Q: What does PET-OMat-S (machine-learned potential) give for Cr<sub>4</sub>N (space group Fdd2, no. 43)?
A: The lowest zone-center optical phonon frequency (negative if imaginary) is 86.16 cm-1.